formula & theory & remark & thermochemical threshold at 0 K [eV] \\
\hline
gas-phase dissociative electron attachment e⁻ + MoCp(allyl)(CO) → Mo(allyl)(CO)⁻ + Cp & B2GP-PLYP-D3(BJ)//ωB97X-D3(BJ) & not checked against measurements; a ground state's spin is unsure; spin-contaminated & 3.92 \\